DFT results

We ran r2SCAN on Ga7NAs6 [#160] (in the In7NAs6 lattice) and found that its ⟨dNN⟩ is 2.506 Å and its mean first-shell distance ⟨R⟩ for the Ga site is 2.580 Å. We ran HSE06 on Tl2FBr [#166] (in the Cs2FBr lattice) and found that its ⟨dNN⟩ is 3.256 Å and its mean bond length between the Tl site and its 3 nearest neighbours is 3.162 Å. When TaNb2Co2Mo [#65] (in the TaNb2W2Mo lattice) is calculated with r2SCAN, the ⟨dNN⟩ is 2.741 Å and the mean bond length between the Co site and its 8 nearest neighbours is 2.769 Å. We ran r2SCAN on CdIn2SiO6 [R3] (+2.25% biaxial strain in the (0001) plane, other dimensions held) and found that its ⟨dNN⟩ is 1.939 Å, its shortest bond length from O to its first coordination sphere is 1.822 Å and its maximum distance from O to its first-shell neighbors is 1.863 Å.